Computed values

DD-r2SCANH run on VNi₂PO₇ in Cm, Au_Ni defect, 1 out of 6 finished: computed largest energy gap near the Fermi level = 2.002 eV, computed electronic gap between occupied and empty levels = 2.002 eV, net spin magnetic moment per cell = 11 μB, largest local spin magnetic moment μ_spin = 1.774 μB
hybrid DFT (HSE06) run on WV₈ (101) surface in I4/mmm, t_film = 5.7 Å finished: E_vac − EF = 3.70 eV
DFT (r2SCAN) run on GaZn₂V in P4/mmm, neutral antisite vanadium on the Zn sublattice, calculated in a cell of 32 atoms finished: electronic density of states near the Fermi level (within about 0.4 eV) = 0.372 states/eV per atom
DFT (PBEsol) run on Ni₂ZrSi, thin (101̄0)-oriented layer, ≈10-Å-thick layer with the outermost Ni substituted by Ru, indices in the ordered crystal's lattice basis finished: avg. NN distance rNN = 2.417 Å, thickness between the outermost atoms = 9.144 Å, distance from a substituted site to the nearest host atom in the film = 2.363 Å